S at the Σ5 (210)[001] symmetric tilt grain boundary in bcc Mo, one solute atom per 0.89 nm²; r2SCAN meta-GGA (remark: not checked against measurements); free-surface segregation energy from a substitutional site in bulk Mo (negative if bound) (solute at its most stable site on either fracture surface): -5.01 eV
F at the Mo(110)/TaN(0001) coincidence interface with Ta-terminated WC-type TaN, 1.05 nm² of interface per solute atom, surface cell ratio 15:14, relative rotation 0.4°, residual TaN strain 1.4% / -0.7%; r2SCAN meta-GGA (remark: not checked against measurements; an idealized interface, with no sites tried inside the TaN; the host has moments that may be an artifact); free-surface segregation energy from a substitutional site in bulk Mo (negative if bound) (solute on the TaN fracture surface): -6.29 eV
sulfur at the coincidence-lattice interface of molybdenum (110) with the titanium-terminated (111) face of TiN, 0.98 nm² of interface per solute atom, surface cell ratio 14:13, relative rotation 0.8°, residual TiN strain 0.2% / -2.7%; r2SCAN meta-GGA (remark: not checked against measurements; an idealized interface, with no sites tried inside the TiN); free-surface segregation energy from a substitutional site in bulk Mo (negative if bound) (solute on the Mo fracture surface): -4.69 eV
Al at the Mo(110)/Si-terminated 3C-SiC(111) coincidence interface, 0.84 nm² of interface per solute atom, surface cell ratio 6:5, relative rotation 19.5°, residual SiC strain 2.3% / 0.2%; r2SCAN meta-GGA (remark: not checked against measurements; an idealized interface, with no sites tried inside the SiC; includes a transfer of charge that parted faces wouldn't have); free-surface segregation energy from a substitutional site in bulk Mo (negative if bound) (solute on the SiC fracture surface): -0.63 eV
interfacial Nb in Mo(110)/bcc Ta(110) matched in a coincidence cell, 1 solute per 0.63 nm², 9:8 surface unit cell match, twist angle 19.5°, Ta strain 1.1% and 1.1%; r2SCAN meta-GGA (remark: not checked against measurements; an idealized interface, with no sites tried inside the Ta; an atom of the conductor has entered the other material); free-surface segregation energy from a substitutional site in bulk Mo (negative if bound) (solute on the Ta fracture surface): 1.41 eV
Si segregated to the coincidence interface between Mo(110) and Ti(0001), 1 solute per 1.05 nm², 15:14 surface unit cell match, twist angle 0.4°, Ti strain 1.4% and -0.6%; r2SCAN meta-GGA (remark: not checked against measurements; an idealized interface, with no sites tried inside the Ti; the partner has distorted; the host has moments that may be an artifact); free-surface segregation energy from a substitutional site in bulk Mo (negative if bound) (solute on the Mo fracture surface): -1.15 eV
Zr at the Mo(110)/α-Al2O3(0001) coincidence interface with Al-terminated α-Al2O3, 0.77 nm² of interface per solute atom, surface cell ratio 11:4, relative rotation 7.1°, residual Al2O3 strain 2.4% / -3.9%; r2SCAN meta-GGA (remark: not checked against measurements; an idealized interface, with no sites tried inside the Al2O3; the cell's two interfaces act on each other across the thin layer); free-surface segregation energy from a substitutional site in bulk Mo (negative if bound) (solute on the Mo fracture surface): -1.20 eV
Cl at the coincidence interface of Mo(110) with Ru(0001), one solute atom per 1.05 nm², matched at 15:16 surface cells, rotated by 24.7°, Ru strained by 3% and 0.9%; r2SCAN meta-GGA (remark: not checked against measurements; an idealized interface, with no sites tried inside the Ru); free-surface segregation energy from a substitutional site in bulk Mo (negative if bound) (solute on the Mo fracture surface): -6.30 eV
Re at the coincidence interface of Mo(110) with O-terminated α-quartz SiO2(0001), one solute atom per 1.19 nm², matched at 17:6 surface cells, rotated by 4.7°, SiO2 strained by -0.9% and -4.3%; r2SCAN meta-GGA (remark: not checked against measurements; an idealized interface, with no sites tried inside the SiO2; the partner has distorted; the conductor would break within itself first; the fracture surfaces are metastable; the bare oxygen-rich face may have a lower form); free-surface segregation energy from a substitutional site in bulk Mo (negative if bound) (solute on the Mo fracture surface): -0.12 eV